| formula | space group | system | functional | result |
|---|---|---|---|---|
| BaNb<sub>2</sub>O<sub>6</sub> | Pbam, #55 | - | r2SCAN | nearest-neighbour bond length d(Nb–O) 1.87 Å; nearest-neighbour bond length d(Ba–O) 2.73 Å |
| TbBi2O4Br | P4/mmm | N on O's site | r²SCAN with HSE06 band edges | number of singly occupied orbitals in the +3 charge state 2; number of singly occupied orbitals in the +2 charge state 1; number of singly occupied orbitals in the +1 charge state 0.00; number of singly occupied orbitals in the 0 charge state 1; number of singly occupied orbitals in the -1 charge state 0.00 |
| chalcopyrite ZnSiSb<sub>2</sub> | - | aluminum at the silicon position, in the growth that favours it most | r²SCAN+rVV10 with HSE06 band edges | ΔH<sub>f</sub> (E<sub>F</sub> = E<sub>VBM</sub> + E<sub>g</sub>/2) -0.37 eV |
| SnTe | Pnma | - | r²SCAN+rVV10 with HSE06 band edges | p-type pinning energy E<sub>pin</sub>(p) − E<sub>VBM</sub> -0.48 eV; depth of the n-type pinning level below E<sub>C</sub> -0.22 eV |